We ran revPBE on ZrRu2 (P63/mmc) and found that its DOS near E$_F$ (about ±0.4 eV) is 1.008 states/eV per atom.

When IrRhPt$_2$O$_8$ (Immm) is calculated with SCAN, the DOS near E$_F$ (about ±0.4 eV) is 0.375 states/eV per atom, the spin polarisation of the electronic states near the Fermi level is -2.02 % and the maximum atom-resolved spin moment is 0.523 μB.

When NiPd$_3$Pt$_2$Si$_3$ (Amm2) is calculated with WC, the DOS near E$_F$ (about ±0.4 eV) is 0.220 states/eV per atom.

We ran PBEsol on Rh$_3$Co$_4$Ru$_5$ (C2) and found that its DOS near E$_F$ (about ±0.4 eV) is 1.185 states/eV per atom, its spin polarisation of the electronic states near the Fermi level is -2.77 %, its maximum atom-resolved spin moment is 1.142 μB and its mixing energy relative to RhCo$_3$ and RhRu$_3$ in the P$\bar{6}$m2 structure is 40.85 meV/atom.

When Hf2TaC3 (Immm) is calculated with r2SCAN, the DOS near E$_F$ (about ±0.4 eV) is 0.205 states/eV per atom.

We ran PBEsol on Zn substituting for Au (Zn$_{Au}$) in Cu3Au-type AuAg$_3$ (1 in 8) and found that its DOS near E$_F$ (about ±0.4 eV) is 0.271 states/eV per atom.

We ran PBE on Sb substituting for Pb (Sb$_{Pb}$) (site 1 of 3) in PbGe (P3m1) (1 in 12) and found that its DOS near E$_F$ (about ±0.4 eV) is 0.441 states/eV per atom.

When ThSc$_3$ (Pm$\bar{3}$m) is calculated with r2SCAN (remark: doubtful), the DOS near E$_F$ (about ±0.4 eV) is 1.392 states/eV per atom and the ΔE$_{mix}$ vs. Fm$\bar{3}$m Th and Fm$\bar{3}$m Sc is -21.66 meV/atom.

When AgPtGa$_8$ (C222) is calculated with optB88-vdW, the DOS near E$_F$ (about ±0.4 eV) is 0.362 states/eV per atom.

We ran PBEsol on S substituting for N (next to 3 Hf and 3 Ti) in HfZr2Ti2N5 (R3m) (6.67% S) and found that its DOS near E$_F$ (about ±0.4 eV) is 0.369 states/eV per atom.

When fcc Pd is calculated with revPBE (remark: doubtful), the DOS near E$_F$ (about ±0.4 eV) is 1.701 states/eV per atom.

When a neutral Ga vacancy (site 1 of 3) in Ga3Al3N5P (P3m1) (36-atom cell) is calculated with r2SCAN, the DOS near E$_F$ (about ±0.4 eV) is 0.218 states/eV per atom.

When Fe8Co4Ni3Pd (Pmm2) is calculated with optB88-vdW, the DOS near E$_F$ (about ±0.4 eV) is 1.170 states/eV per atom, the spin polarisation of the electronic states near the Fermi level is -21.14 % and the maximum atom-resolved spin moment is 2.639 μB.

When NbMo$_3$N$_4$ (P$\bar{6}$m2) is calculated with LAK, the DOS near E$_F$ (about ±0.4 eV) is 0.356 states/eV per atom.

When a neutral N-on-C antisite in TiHfCN (R3m) (28-atom cell) is calculated with AM05, the DOS near E$_F$ (about ±0.4 eV) is 0.306 states/eV per atom.

When β-Sn (I41/amd) is calculated with PBE, the DOS near E$_F$ (about ±0.4 eV) is 0.475 states/eV per atom.